With r²SCAN-D4//ωB97X-D3(BJ), we obtain for gaseous Ti(NMe2)3 (name: tris(dimethylamido)titanium) (remark: not checked against measurements) an IE_v of 5.59 eV and an adiabatic ionization energy of 5.40 eV. Calculations on an unsupported monoclinic θ-Al2O3(010) film (C2/m, 7 cation layers) (indices in the a, b, c = 11.8, 2.9, 5.6 Å setting, adsorbate-free) with r²SCAN+rVV10 (remark: not checked against measurements; it may have no barrier to the lower form; only metastable) yield an average Bader charge on the cations of cation plane 1, counting inwards from the surface (mean of the two sides) of 2.48 e, an average Bader charge on the cations of cation plane 2, counting inwards from the surface (mean of the two sides) of 2.49 e, an average Bader charge on the cations of cation plane 3, counting inwards from the surface (mean of the two sides) of 2.51 e and an average Bader charge on the cations of cation plane 4, counting inwards from the surface (mean of the two sides) of 2.50 e. With harmonic transition-state theory on RPBE//rev-vdW-DF2, we obtain for C2H5* → C2H4* + H* on Rh(111) a log10 of the forward rate constant in s⁻¹ at 200 °C of 8.0, a log10 of the forward rate constant in s⁻¹ at 300 °C of 8.8, a log10 of the forward rate constant in s⁻¹ at 400 °C of 9.4 and a log₁₀(k_−1/s⁻¹), reverse step, per site with θ = 1 for each reacting adsorbate, T = 300 °C of 6.5. With PBEsol, we obtain for a 3-atom titanium cluster supported on the bare (10-10) surface of wurtzite ZnO (most stable isomer identified, with any surface reaction) (remark: the same calculation in r2SCAN+rVV10 missed its lab check; it reacts with the surface, and a lower structure may well be missing) a cluster binding energy per atom vs. separated adatoms on the surface (positive = bound) of 0.23 eV, a ΔE per atom relative to bulk metal of -1.99 eV and a per-atom atomisation energy of the adsorbed cluster into gas-phase atoms, leaving the clean slab of 7.81 eV. With optB88-vdW//rev-vdW-DF2, we obtain for dissociation of adsorbed Si3H8 into SiH3SiH2SiH2* and H* on Si-terminated t-WSi2(112) (tetragonal) (remark: the same calculation in rev-vdW-DF2 missed its lab check) an activation energy from the adsorbed reactant of 0.35 eV and a transition-state energy referenced to the vapour-phase reactant of -0.28 eV. With rev-vdW-DF2//r²SCAN+rVV10, we obtain for the reaction H* + H* → H2(g) (recombinative desorption) at the two atoms of one dimer (Si-H and Si-H) on strained Si(001)-2x1:H (+3.0% in-plane, negative for compression) (lateral cell area of 2.51 nm²) (remark: not checked against measurements) an overall reaction energy, products separated of 1.94 eV, a pre-desorption reaction energy (to adsorbed products) of 1.89 eV and a desorption energy of the gas-phase product of 0.05 eV. Calculations on the first transition state in the aqueous cleavage of the Si-N bond of Si(NH2)F2-NH2 (a cluster model of silicon nitride) by F⁻ (3 further explicit waters, etchant at 1 mol/L, associative path; at this point: Si-O forms) with ωB97M-V/SMD//B3LYP-D4 yield a WBI(Si–N_leaving) of 0.87, a charge of the central Si in Knizia's intrinsic atomic orbital scheme of 1.95 e, a q_IAO(leaving N) of -1.08 e and a Wiberg bond index (WBI) for the incipient Si–O bond of 0.06. With r²SCAN+rVV10, we obtain for a t-HfO2 (101) slab in vacuum (P42/nmc, 5 cation layers) (H2O adsorbed on both surfaces at 4 per 45 Å² each, indexed to lattice parameters 3.6, 3.6 and 5.2 Å) (remark: not checked against measurements; it may have no barrier to the lower form; some molecules are loosely bound and turn easily; sensitive to the arrangement of H; only metastable) an average Bader charge of H2O bonded to 1 cation on the surface with the lower vacuum level of 0.01 e. Calculations on polar Pca2₁ HfO2 containing Al on 6.25% of cation sites together with compensating O-site vacancies on 1.56% of O sites (+1% biaxially strained (111) film, disorder represented by a single Hf30Al2O63 SQS, concerted polarization flip along the tetragonal pathway) with r²SCAN+rVV10 (remark: the tetragonal structure is distorted) yield an average anion displacement relative to the cations of 0.459 angstrom and a path-averaged Z* per anion of -1.93 e. With HSE06, we obtain for H_i near the interfaces of the HfO2/SiO2/Si(110) stack (1.7 Å into the amorphous HfO2 from interface 3, the second interface of SiO2 with HfO2, bonded to 1 O at charge +1, bonded to 2 Hf at charge -1) (remark: one site in one model; one charge is only metastable; this method missed its lab check; includes rebonding) a ΔQ between the relaxed geometries of charge states +1 and -1 of 10.0 amu^½ Å. With HSE06, we obtain for BaGe3Ir (space group I4mm) (structure optimized with r2SCAN) a vF (Fermi-surface average) of 7.44 ×10⁵ m/s. With r²SCAN+rVV10, we obtain for one Xe atom in amorphous phosphosilicate with a 1:8 phosphorus-to-silicon atom ratio (represented by Si32P4O74) (transition state at the bottleneck of one cell, in a ring of 9 Si, 1 P and 10 O atoms, centered 2.3 Å from the nearest atom of the unperturbed glass, shortest contact Xe–O 2.79 Å) (remark: the glass is a bond-switching model) a highest harmonic frequency from the guest-only partial Hessian of 160 cm-1 and a 2nd highest harmonic frequency of the guest (host atoms fixed) of 90 cm-1. Calculations on the reaction [CH3O3S]* + HfCp(NMe2)3 → NMe2* + [CH3O3S]Hf(C5H5)(NMe2)2 (HfCp(NMe2)3 = (cyclopentadienyl)tris(dimethylamido)hafnium) at a full inhibitor layer of methanesulfonic acid (bound by MeSO3H + OH* → CH3SO3* + H2O; 3.4 per nm²), less one molecule per cell, on amorphous SiO2 with 4.1 OH per nm² (1.45 nm² cell) with optB88-vdW//r²SCAN+rVV10 (remark: not checked against measurements; one patch of a glass that a learned potential made; the slab has a lower form) yield an ETS − E(separated reactants) of -0.32 eV, a reaction barrier from the adsorbed state of 0.73 eV, an adsorbed-product state energy with respect to the isolated reactants of -1.52 eV and an E(separated products) − E(separated reactants) of -0.65 eV. With PBE0-D3(BJ), we obtain for gaseous AuMe3(NH3) a shortest Au-C bond length (center to ligand) of 2.020 angstrom, a longest Au-C bond length, centre to ligand of 2.099 angstrom, an Au-N bond length (central atom to ligand) of 2.175 angstrom, an intrinsic atomic orbital partial charge on the central gold of 0.97 e and a QTAIM atomic charge q(Au) at the central atom of 0.49 e. Calculations on silver impurity atoms dissolved in NTa (space group P-6m2) (Δμi ≤ 0 and vacancy E_f ≥ 0 as the only bounds on the rich limits, no limits from other compounds) with optB86b-vdW on r²SCAN geometries (remark: not checked against measurements; a lower, disordered structure isn't counted; this route is in doubt) yield an activation energy for interstitial diffusion at equilibrium under Ta-rich conditions, referenced to the most stable site of 10.73 eV and an activation energy for interstitial diffusion at equilibrium under N-rich conditions, referenced to the most stable site of 13.40 eV. With HSE06 ΔSCF on r²SCAN+rVV10 geometries, we obtain for a C atom (bonded to 3 H and In; one of 3 alike) of intact adsorbed InMe3 on NH2- and NH-covered beta-phase Si3N4(0001) (6.0 and 6.0 per nm², respectively) (adsorbed at an areal density of 0.67/nm²) (remark: not checked against measurements) a C 1s binding energy shift with respect to C bound to 3 H and one In in gaseous trimethylindium of -2.19 eV.